Simulation summary

We ran HSE06 on the (100) surface plane of Ga2CrMoO6 (C2/c) (top layer Ga, then O, from the bulk band edges) and found that its electron affinity (EA) is 3.81 eV.
We ran r2SCAN+rVV10 on the (001) surface plane of CuCd2GaTe4 (I-42m) (top layer a half layer of Cd, then 2 Te, from the bulk band edges) and found that its electron affinity (EA) is 3.95 eV.
When the (01-15) surface of Hf2Ru3Sb2 (R3m) (ending in Sb over Ru, from the bulk band edges) is calculated with r2SCAN, the electron affinity (EA) is 3.41 eV.
When the (112) surface of Ba3Hf2O7 (I4/mmm) (ending in Ba (out of BaO) over O (out of BaO) and 2 O, from the bulk band edges) is calculated with r2SCAN, the electron affinity (EA) is 0.07 eV.
We ran HSE06 on the (101) surface plane of Zr2Ni2GaBi (I-42d) (top layer Ni, then ZrBi, Ni and ZrGa, from the bulk band edges) and found that its electron affinity (EA) is 3.67 eV.
We ran r2SCAN on the (010) surface of LaP5 (P21/m) (ending in 2 P over P, from the bulk band edges) and found that its electron affinity (EA) is 4.62 eV.
When the (010) surface plane of CaMgB14 (Imma) (top layer CaMg, then B, from the bulk band edges) is calculated with HSE06, the electron affinity (EA) is 2.21 eV.
We ran r2SCAN on the (100) surface plane of alpha-manganese selenide (top layer MnSe, then MnSe, from the bulk band edges) and found that its electron affinity (EA) is 3.29 eV.
We ran HSE06 on the (101) surface plane of Ti3Pt4Bi2Sb2 (I-42m) (top layer Bi, then Pt, from the bulk band edges) and found that its electron affinity (EA) is 3.61 eV.
When the (101) surface plane of scheelite-type calcium molybdate (top layer O, then O, Mo and O, from the bulk band edges) is calculated with HSE06, the electron affinity (EA) is 5.24 eV.
We ran HSE06 on the (130) surface of LuAlO3 (Imma) (ending in half a plane of LuO over O, from the bulk band edges) and found that its electron affinity (EA) is 0.55 eV.
We ran r2SCAN on the (100) surface of BaLaCuS3 (Pnma) (ending in Ba over S, LaS, Cu and S, from the bulk band edges) and found that its electron affinity (EA) is 0.85 eV.
We ran HSE06 on the (20-1) surface of InSb2S4Cl (C2/m) (ending in Cl (out of Sb2Cl) over In, from the bulk band edges) and found that its electron affinity (EA) is 4.67 eV.
When the (110) surface of Cu2HgGeTeS3 (Cm) (ending in half a plane of Hg over Te, from the bulk band edges) is calculated with HSE06, the electron affinity (EA) is 3.99 eV.
We ran HSE06 on the (210) surface plane of ordered AlSb0.75As0.25 (P-43m) (top layer a half layer of SbAs, then Al, from the bulk band edges) and found that its electron affinity (EA) is 4.07 eV.
When the (001) surface plane of Ba3CaSb2O9 (C2/c) (top layer a half layer of Ca, then O, from the bulk band edges) is calculated with HSE06, the electron affinity (EA) is -0.24 eV.
When the (001) surface plane of strontium scandate (Pnma) (top layer O, then SrO, from the bulk band edges) is calculated with HSE06, the electron affinity (EA) is 1.21 eV.
When the (110) surface plane of ScIn(PO4)2 (I-4m2) (top layer 2 O, then ScP, from the bulk band edges) is calculated with HSE06, the electron affinity (EA) is 3.51 eV.
When the (010) surface plane of CaSn2O3 (Pnma) (top layer Sn, then O, from the bulk band edges) is calculated with r2SCAN+rVV10, the electron affinity (EA) is 3.29 eV.
When the (010) surface plane of ZnB3O4(OH)3 (P21/c) (top layer B, then OH, from the bulk band edges) is calculated with HSE06, the electron affinity (EA) is 1.27 eV.
We ran HSE06 on the (010) surface plane of zinc selenite (Pbca) (top layer O, then Se, from the bulk band edges) and found that its electron affinity (EA) is 1.55 eV.
We ran HSE06 on the (10-1) surface plane of K2Co(CO3)2·4H2O (P21/c) (top layer 2 H, then a half layer of O4H4, O and KC, from the bulk band edges) and found that its electron affinity (EA) is 0.79 eV.
When the (10-4) surface plane of KYGeS4 (P21) (top layer K (out of K2Y2), then S, a half layer of K2Y2, Ge, 3 S, S, 3 S, Ge, KY2 (out of K2Y2) and Ge, from the bulk band edges) is calculated with HSE06, the electron affinity (EA) is 1.14 eV.
When the (10-2) surface of CsNH2SO3 (P21/c) (ending in half a plane of H over N, half a plane of H and O, from the bulk band edges) is calculated with HSE06, the electron affinity (EA) is -0.28 eV.
We ran HSE06 on the (11-1) surface plane of LuYO3 (C2) (top layer Lu2YO3, then LuO3, from the bulk band edges) and found that its electron affinity (EA) is 0.37 eV.
When the (31-1) surface of BaSrCa2Se4 (P2/m) (ending in BaSrCa2Se4 over BaSrCa2Se4, from the bulk band edges) is calculated with r2SCAN+rVV10, the electron affinity (EA) is 2.49 eV.
When the (110) surface of Zn2InTaN4 (Pmn21) (ending in In over N, from the bulk band edges) is calculated with r2SCAN, the electron affinity (EA) is 3.26 eV.
When the (0001) surface plane of ordered GaSe0.5S0.5 (P-3m1) (top layer Se, then Ga, from the bulk band edges) is calculated with r2SCAN+rVV10, the electron affinity (EA) is 3.75 eV.
We ran r2SCAN on the (010) surface plane of Ca4PNSe (Cmcm) (top layer Ca, then Ca and PSe, from the bulk band edges) and found that its electron affinity (EA) is 2.06 eV.
When the (010) surface of YCuS2 (P212121) (ending in S over S, from the bulk band edges) is calculated with HSE06, the electron affinity (EA) is 4.35 eV.
When the (130) surface plane of Sr2CdAs2 (Cmc21) (top layer Sr, then Cd, from the bulk band edges) is calculated with HSE06, the electron affinity (EA) is 2.08 eV.
We ran HSE06 on the (110) surface of Ag2HgGeSeS3 (Cm) (ending in half a plane of Hg over Se, from the bulk band edges) and found that its electron affinity (EA) is 4.85 eV.